DFT results

r²SCAN+rVV10 gives Ia-3 La2O3(110) on Pm-3m PbTiO3(110) a work per unit area to separate the interface into two free surfaces of 1.54 J m-2, a shortest interatomic distance across the interface of 2.32 Å and a potential step due to the interface dipole of -2.26 eV.
r²SCAN+rVV10 gives Ba2ZrS4(001) [I4/mmm] covered by TlBr(100) [Pm-3m] a work per unit area to separate the interface into two free surfaces of 0.287 J m-2, a shortest interatomic distance across the interface of 2.91 Å and a potential step due to the interface dipole of -0.0978 eV.
r²SCAN+rVV10 gives Pm-3m TaIr3(110) on R-3c LaAlO3(10-14) (remark: this method failed a lab check: work of separation) a work per unit area to separate the interface into two free surfaces of 2.65 J m-2.
r²SCAN+rVV10 predicts that Cmcm AgCuS(010) on F-43m InP(110) has a work per unit area to separate the interface into two free surfaces of 0.794 J m-2, a shortest interatomic distance across the interface of 2.15 Å and a potential step due to the interface dipole of 0.775 eV.
r²SCAN+rVV10 predicts that Al2O3(01-12) [R-3c] covered by LiZnN(110) [F-43m] has a work per unit area to separate the interface into two free surfaces of 1.95 J m-2, a shortest interatomic distance across the interface of 1.82 Å and a potential step due to the interface dipole of -1.12 eV.
r²SCAN+rVV10 gives YPt3(100) [Pm-3m] covered by NbO(100) [Pm-3m] a work per unit area to separate the interface into two free surfaces of 5.39 J m-2, a shortest interatomic distance across the interface of 2.66 Å and a work function difference (NbO minus YPt3) of -2.33 eV.
r²SCAN+rVV10 predicts that Ni5Ge3(001) [C2] covered by Al(100) [Fm-3m] has a work per unit area to separate the interface into two free surfaces of 3.22 J m-2, a shortest interatomic distance across the interface of 2.33 Å and a work function difference (Al minus Ni5Ge3) of -0.473 eV.
r²SCAN+rVV10 gives P63/mmc Hf3Al3C5(0001) on Pnnm FeSe2(010) (remark: this method failed a lab check: work of separation) a work per unit area to separate the interface into two free surfaces of 2.03 J m-2.
r²SCAN+rVV10 gives YAlO3(110) [Pnma] covered by BeO(10-10) [P6_3mc] a work per unit area to separate the interface into two free surfaces of 1.90 J m-2, a shortest interatomic distance across the interface of 1.63 Å and a potential step due to the interface dipole of 1.90 eV.
r²SCAN+rVV10 predicts that TiO2(110) [P4_2/mnm] covered by ScVO4(101) [I4_1/amd], fit 3 has a work per unit area to separate the interface into two free surfaces of 0.786 J m-2, a shortest interatomic distance across the interface of 1.83 Å and a potential step due to the interface dipole of -0.183 eV.
r²SCAN+rVV10 gives GaAs(100) [F-43m] covered by K2PtS2(011) [Immm] a work per unit area to separate the interface into two free surfaces of 0.657 J m-2, a shortest interatomic distance across the interface of 2.52 Å and a potential step due to the interface dipole of -2.65 eV.
r²SCAN+rVV10 gives P42/mnm TaO2(100) on F-43m BN(110) (remark: this method failed a lab check: work of separation) a work per unit area to separate the interface into two free surfaces of 1.60 J m-2.
r²SCAN+rVV10 gives La3TaO7(100) [Cmcm] covered by AlP(100) [F-43m], fit 2 a work per unit area to separate the interface into two free surfaces of 2.45 J m-2 and a shortest interatomic distance across the interface of 1.84 Å.
r²SCAN+rVV10 predicts that AlP(110) [F-43m] covered by Sr2B2O5(001) [P2_1/c] has a work per unit area to separate the interface into two free surfaces of 1.66 J m-2, a shortest interatomic distance across the interface of 1.87 Å and a potential step due to the interface dipole of -3.90 eV.
r²SCAN+rVV10 predicts that F-43m AlP(100) on Fm-3m TmN(100) has a work per unit area to separate the interface into two free surfaces of 1.63 J m-2, a shortest interatomic distance across the interface of 1.89 Å and a potential step due to the interface dipole of 1.86 eV.
r²SCAN+rVV10 gives RbLuO2(0001) [R-3m] covered by Sr4P2O(001) [I4/mmm] a work per unit area to separate the interface into two free surfaces of 0.191 J m-2, a shortest interatomic distance across the interface of 3.56 Å and a potential step due to the interface dipole of 0.501 eV.